r2SCAN+rVV10 predicts that Cs3TmAc2Se6 (C2/m) has an electron density of states mass of 1.1 m_e, an effective density of conduction states at 300 K of 3.1e+19 per cm³, a distance to the next conduction band of 0.35 eV, a hole mass of 1.3 m_e, a hole density of states mass of 2.2 m_e and an effective density of valence states at 300 K of 8.1e+19 per cm³. r²SCAN predicts that tetragonal Y4PS3 (I4/mmm) has an energy of formation of -2.2 eV/atom. r²SCAN predicts that monoclinic La8PtGa2 (C2/m) has a field gradient Vzz (Ga) of -2.67 ×10²¹ V/m², a field gradient's asymmetry (Ga) of 0.92, a quadrupole coupling size (Ga) of 11.1 MHz and a highest NQR line (Ga) of 6.26 MHz. r²SCAN gives orthorhombic PdPtAgIn (Pmmm) an elastic constant (C11) of 206 GPa, an elastic constant (C12) of 141 GPa, an elastic constant (C13) of 126 GPa, an elastic constant (C22) of 215 GPa, an elastic constant (C23) of 116 GPa and an elastic constant (C33) of 206 GPa.